Task: estimate the r2SCAN result for Br trapped at a vacancy of Si in NiSi (Pnma, #62) (remark: not checked against measurements; the small cell strains the interstitial, raising its energy).
Answer: log10 of the vacancies per host atom needed to trap half of the Br (100 °C) -54.0, log10 of the vacancies per host atom needed to trap half of the Br (400 °C) -30.0 and log10 of the vacancies per host atom needed to trap half of the Br (800 °C) -18.9